Task: estimate the r2SCAN+rVV10//rev-vdW-DF2 result for SiH₂N(CH₃)₂* → N(CH₃)₂* + SiH₂* on Si-terminated CoSi₂(111) (remark: the same calculation in rev-vdW-DF2 missed its lab check).
Answer: forward barrier E_a,fwd, referenced to the adsorbed reactant 0.79 eV

Task: estimate the ωB97M(2)//PBE0-D3(BJ) result for the gas-phase reaction GaH2(SMe) → GaH + MeSH (remark: not checked against measurements).
Answer: ΔH‡ (298 K), one step 231.6 kJ mol⁻¹

Q: What does r2SCAN+rVV10 give for the band of the Si-O stretch of OH bonded to Si (mixed with the bend of OH bonded to Si; the lower in wavenumber of 2 such; one mode per cell) at the reacting site after the step H2O(g) → OH* + H* (at the two atoms of one dimer (bare Si and bare Si)) on adsorbate-free Si(001)-(2x1) (in-plane cell area of 2.4 nm²) (remark: the product may have lower forms)?
A: The wave number (harmonic) is 797 cm⁻¹ and the harmonic wavenumber with deuterium substituted for hydrogen is 625 cm⁻¹.

Task: estimate the PBE0-D3(BJ) result for the gas-phase reaction Ga(OEt)3 → Ga(OH)(OEt)2 + C2H4 (remark: not checked against measurements).
Answer: ΔH‡ (298 K), one step 252.0 kJ mol⁻¹ and Δ‡S (one step, 298 K, 1 bar) 16 J/(mol K)

Q: What does B3LYP-D4/C-PCM with no outer waters give for [Fe(C₃H₅NO₂S)(H₂O)₃]⁺ dissolved in water (octahedral, sextet, ligand bound by 1 amine N, 1 carboxyl O and 1 thiol S; ligand, in any protonation state: L-cysteinate) (remark: a ligand is largely a radical, so the oxidation state is only formal)?
A: The bond distance between the iron centre and the carboxyl O donor atom is 2.053 angstrom, the Fe–N coordination bond length for the ligand's amine group is 2.161 angstrom, the bond length from Fe to the ligand's thiol S is 2.312 Å, the d_min(Fe–OH2) is 2.113 angstrom and the longest Fe–O(H2O) bond is 2.175 angstrom.

Q: What does DD-PBE0 give for N_O in amorphous In-Ga-Zn-O (In:Ga:Zn = 5:1:6) (O site coordinated by two In (2.03, 2.09 Å) and two Zn (2.05, 2.44 Å) in the pristine host) (remark: a learned potential made the glass; not checked against measurements, and a related check on crystals missed; one site in one model)?
A: The E_CBM - E(1−/1+) is 0.63 eV and the E(1−/1+) - E_VBM is 2.32 eV.

Q: What does scalar-relativistic r2SCAN give for a free pair of neutral helium and lanthanum atoms (screened-to-unscreened ratio of the internuclear potential, for the lowest state found) (remark: not checked against measurements; r2SCAN's free La atom has a configuration that isn't the lowest in CCSD(T))?
A: The screening function at an interatomic distance of 0.6 Å is 0.0610, the screening function at an interatomic distance of 0.7 Å is 0.0438, the screening function at an interatomic distance of 0.8 Å is 0.0317, the screening function at an interatomic distance of 0.9 Å is 0.0234, the screening function at an interatomic distance of 1 Å is 0.0175 and the screening function at an interatomic distance of 1.1 Å is 0.0133.

Q: What does optB88-vdW//rev-vdW-DF2 give for adsorbed CHOH on Mo(110) (cyclopentadienyl precoverage 2.3 nm⁻²) (in-plane cell area 1.75 nm²) (remark: the same calculation in rev-vdW-DF2 missed its lab check on clean surfaces; an adsorbed state may be short-lived; the clean surface's cell may differ in width)?
A: The adsorption energy difference from the bare surface (positive if weaker) is -0.04 eV.

Q: What does ωB97M-V//r2SCAN+rVV10 give for the reaction O-[C3H9Si]* + Hf(NMe2)4 → O-Hf(NMe2)3* + [C3H9Si]NMe2 (Hf(NMe2)4 = tetrakis(dimethylamido)hafnium) at a full inhibitor layer of (dimethylamino)trimethylsilane (bound by SiMe3(NMe2) + H* → SiC3H9* + C2H7N; 2.0 per nm²), less one molecule per cell, on β-Si₃N₄(0001) with 6.0 × 10¹⁴ cm⁻² OH and 6.0 × 10¹⁴ cm⁻² NH (A = 1.50 nm² per cell) (remark: not checked against measurements; the slab has a lower form)?
A: The final-state energy with products adsorbed, relative to reactants at infinite separation is -1.22 eV.

Task: estimate the ωB97M-V//ωB97X-D3(BJ) result for gaseous SiH2(thf) (name: dihydrido(tetrahydrofuran)silicon) (remark: not checked against measurements).
Answer: first vertical ionization energy 7.40 eV, adiabatic ionization potential 6.64 eV, adiabatic electron affinity (AEA) with the anion as a loose complex of fragments 0.33 eV and anion VDE (anion is a weakly bound complex of fragments) 1.24 eV

Q: What does r2SCAN + T-matrix and Boltzmann transport give for C on O's site in rutile GeO2 (space group P42/mnm) (neutral, 1e20 defects/cm³) (remark: this method missed its lab check; the change in the bonds probably reaches beyond the atoms calculated)?
A: The average rate of phonon scattering by defects at 1.5 THz is 0.29 ns⁻¹, the average rate of phonon scattering by defects at 2 THz is 0.95 ns⁻¹, the average rate of phonon scattering by defects at 3 THz is 6.7 ns⁻¹, the average rate of phonon scattering by defects at 4 THz is 42 ns⁻¹, the average rate of phonon scattering by defects at 6 THz is 49 ns⁻¹ and the average rate of phonon scattering by defects at 8 THz is 30 ns⁻¹.

Task: estimate the r2SCAN result for interstitial Na in amorphous SrTiO₃ (for q = +1, averaged over cells with only the lowest-energy site of each counted) (remark: a learned potential made the glass).
Answer: Bader charge of Na 0.88 e and M_tot 0 Bohr magnetons